Calculated properties

With DFT-r2SCAN, we obtain for fluorine incorporated in place of oxygen in an amorphous In-Zn-O network (In-to-Zn ratio of 1 to 1) (remark: a learned potential made the glass; not checked against measurements; a lower hop is often missed; one hop doesn't show how mobile it is; the sites that gave a value needn't be typical) a site-to-site standard deviation of the lowest single-hop migration barrier of F in charge state +1 of 0.67 eV.
With DFT-r2SCAN, we obtain for interstitial H in a non-crystalline In-Ga-Sn mixed oxide (In:Ga:Sn = 1:1:1 by moles of metal) (remark: a learned potential made the glass; not checked against measurements) a σ of the lowest one-hop proton barrier to another O over sites, charge +1 of 0.26 eV.